CaRhN in P4_2/mmc, neutral carbon in an interstitial position, 24-atom supercell, referenced to the pure elements by DFT (PBEsol) -> formation enthalpy 1.70 eV
LaAgSb2 in P4/nmm, neutral boron in an interstitial position, 32-atom supercell, referenced to the pure elements by DFT (PBEsol) -> formation enthalpy 2.48 eV